Within CCSD(T)-corrected RPA+rSE//r²SCAN+rVV10, HF on α-cristobalite SiO2 (101) with 4.9 OCH3 per square nanometre (coverage 0.61 per nm², intact) (remark: not checked against measurements) is found to have an E_ads (negative for stable adsorption) of -0.50 eV.